Q: What does r²SCAN give for a (100)-oriented monoclinic Hf3ZrTi2N6 surface (C2/m, #12) (film thickness 4.7 Å)?
A: The density of electronic states g(E) within roughly 0.2 eV on either side of the Fermi level is 0.596 states/eV per atom.

Q: What does r2SCAN+rVV10 give for a (101)-oriented tetragonal RuNiSi4 surface (P4/mmm, #123) (film thickness 12.7 Å) (remark: doubtful: the cells may differ in a second way, such as a distortion that only some of them made, so their differences needn't come from the stated change)?
A: The density of electronic states g(E) within roughly 0.2 eV on either side of the Fermi level is 0.285 states/eV per atom.

Task: estimate the GGA-PBEsol result for a (010)-oriented monoclinic ordered Hf0.5Ti0.5N surface (C2/m, #12) (film thickness 4.6 Å).
Answer: density of electronic states g(E) within roughly 0.2 eV on either side of the Fermi level 0.624 states/eV per atom

Q: What does GGA-PBEsol give for the (110) surface of WMoGeSi3 (P4mm) (6.8 Å film)?
A: The density of electronic states g(E) within roughly 0.2 eV on either side of the Fermi level is 0.670 states/eV per atom.

Task: estimate the GGA-PBE result for a (0001)-oriented hexagonal Ti3Pb surface (P6_3/mmc, #194) (film thickness 7.1 Å).
Answer: density of electronic states g(E) within roughly 0.2 eV on either side of the Fermi level 1.961 states/eV per atom

Task: estimate the DFT-LDA result for an atomically thin sheet of trigonal ZrSeTe (P3m1, #156) (3L).
Answer: density of electronic states g(E) within roughly 0.2 eV on either side of the Fermi level 0.233 states/eV per atom

Task: estimate the vdW-DF result for the (0001) surface of CoNi2 (P-3m1) (12.0 Å film).
Answer: density of electronic states g(E) within roughly 0.2 eV on either side of the Fermi level 1.269 states/eV per atom, spin polarisation of the electronic states near the Fermi level -75.75 % and maximum atom-resolved spin moment 1.690 Bohr magnetons

Task: estimate the GGA-PBEsol result for a (111)-oriented Cu3Au-type TiZn3 surface (film thickness 4.5 Å).
Answer: density of electronic states g(E) within roughly 0.2 eV on either side of the Fermi level 0.745 states/eV per atom

Task: estimate the DFT-LDA result for trigonal Ru2PtNi (P3m1, #156).
Answer: density of electronic states g(E) within roughly 0.2 eV on either side of the Fermi level 1.269 states/eV per atom and average vF 3.194 10⁵ m/s

Q: What does rev-vdW-DF2 give for trigonal SnSTe (P3m1, #156)?
A: The density of electronic states g(E) within roughly 0.2 eV on either side of the Fermi level is 0.378 states/eV per atom.

Task: estimate the r²SCAN result for the (11-20) surface of Na2MnN2 (P-3m1) (8.9 Å film).
Answer: density of electronic states g(E) within roughly 0.2 eV on either side of the Fermi level 0.279 states/eV per atom, spin polarisation of the electronic states near the Fermi level 32.49 % and maximum atom-resolved spin moment 2.728 Bohr magnetons

Q: What does r²SCAN give for a (11-20)-oriented trigonal Pt2NiCuAl5 surface (P3m1, #156) (film thickness 6.1 Å)?
A: The density of electronic states g(E) within roughly 0.2 eV on either side of the Fermi level is 0.486 states/eV per atom.

Task: estimate the GGA-PBEsol result for 211 MAX phase Ti2AlC.
Answer: density of electronic states g(E) within roughly 0.2 eV on either side of the Fermi level 0.342 states/eV per atom

Task: estimate the GGA-PBEsol result for a (001)-oriented orthorhombic Mn2ZnS3 surface (Immm, #71) (film thickness 21.4 Å) (remark: not the ground state).
Answer: density of electronic states g(E) within roughly 0.2 eV on either side of the Fermi level 0.480 states/eV per atom, spin polarisation of the electronic states near the Fermi level -18.89 % and maximum atom-resolved spin moment 3.905 Bohr magnetons

Task: estimate the rev-vdW-DF2 result for rhombohedral HfNbCN (R3m, #160).
Answer: density of electronic states g(E) within roughly 0.2 eV on either side of the Fermi level 0.320 states/eV per atom and average vF 6.945 10⁵ m/s

Task: estimate the GGA-PBE result for a (001)-oriented bcc Fe surface (film thickness 12.9 Å).
Answer: density of electronic states g(E) within roughly 0.2 eV on either side of the Fermi level 1.163 states/eV per atom, spin polarisation of the electronic states near the Fermi level -2.19 % and maximum atom-resolved spin moment 2.888 Bohr magnetons

Q: What does r²SCAN give for ZrWN2 (P-6m2)?
A: The density of electronic states g(E) within roughly 0.2 eV on either side of the Fermi level is 0.380 states/eV per atom and the average vF is 6.167 10⁵ m/s.

Q: What does r²SCAN give for a (100)-oriented monoclinic SrCa5 surface (C2/m, #12) (film thickness 13.0 Å)?
A: The density of electronic states g(E) within roughly 0.2 eV on either side of the Fermi level is 1.391 states/eV per atom.

Q: What does GGA-PBEsol give for a (110)-oriented fcc Ti surface (film thickness 5.7 Å)?
A: The density of electronic states g(E) within roughly 0.2 eV on either side of the Fermi level is 1.833 states/eV per atom.

Q: What does WC give for a (110)-oriented tetragonal Hf2Au surface (I4/mmm, #139) (film thickness 11.3 Å)?
A: The density of electronic states g(E) within roughly 0.2 eV on either side of the Fermi level is 1.100 states/eV per atom.

Q: What does vdW-DF give for a (001)-oriented TiN surface (film thickness 8.4 Å)?
A: The density of electronic states g(E) within roughly 0.2 eV on either side of the Fermi level is 0.525 states/eV per atom.

Q: What does r²SCAN give for a (100)-oriented tetragonal LaIrSi3 surface (I4mm, #107) (film thickness 6.4 Å)?
A: The density of electronic states g(E) within roughly 0.2 eV on either side of the Fermi level is 0.337 states/eV per atom.

Task: estimate the r²SCAN result for the (11-20) surface of HfTaN2 (P-6m2) (9.0 Å film).
Answer: density of electronic states g(E) within roughly 0.2 eV on either side of the Fermi level 0.421 states/eV per atom

Q: What does GGA-PBEsol give for a (101)-oriented slab of Ni2TlS2 (thickness ~7 Å, Se replacing the outermost S atoms)?
A: The density of electronic states g(E) within roughly 0.2 eV on either side of the Fermi level is 0.990 states/eV per atom.

Task: estimate the revPBE result for a (110)-oriented B2 NiAl surface (film thickness 10.2 Å).
Answer: density of electronic states g(E) within roughly 0.2 eV on either side of the Fermi level 0.503 states/eV per atom

Task: estimate the r²SCAN result for a (010)-oriented monoclinic ordered Zr0.5Ti0.5Si surface (P2_1/m, #11) (film thickness 3.7 Å).
Answer: density of electronic states g(E) within roughly 0.2 eV on either side of the Fermi level 0.590 states/eV per atom

Task: estimate the r²SCAN result for the (10-11) surface of 3R-CaSi2 (R-3m) (9.7 Å film).
Answer: density of electronic states g(E) within roughly 0.2 eV on either side of the Fermi level 0.521 states/eV per atom

Task: estimate the vdW-DF result for a (010)-oriented monoclinic PdNiGe2 surface (P2_1/m, #11) (film thickness 3.5 Å) (remark: doubtful).
Answer: density of electronic states g(E) within roughly 0.2 eV on either side of the Fermi level 0.630 states/eV per atom

Q: What does PBE+D3(BJ) give for a (101)-oriented tetragonal CuO surface (P4_2/mmc, #131) (film thickness 7.7 Å)?
A: The density of electronic states g(E) within roughly 0.2 eV on either side of the Fermi level is 0.695 states/eV per atom.

Q: What does AM05 give for a (0001)-oriented rhombohedral Fe2O3 surface (R-3c, #167) (film thickness 6.6 Å)?
A: The density of electronic states g(E) within roughly 0.2 eV on either side of the Fermi level is 0.801 states/eV per atom, the spin polarisation of the electronic states near the Fermi level is -95.83 % and the maximum atom-resolved spin moment is 3.504 Bohr magnetons.

Task: estimate the LDA (VWN) result for an atomically thin sheet of trigonal CoTe2 (P-3m1, #164) (1L nanosheet).
Answer: density of electronic states g(E) within roughly 0.2 eV on either side of the Fermi level 0.649 states/eV per atom

Q: What does GGA-PBE give for a (100)-oriented orthorhombic CoFe surface (Cmmm, #65) (film thickness 8.5 Å)?
A: The density of electronic states g(E) within roughly 0.2 eV on either side of the Fermi level is 1.058 states/eV per atom, the spin polarisation of the electronic states near the Fermi level is -63.56 % and the maximum atom-resolved spin moment is 2.900 Bohr magnetons.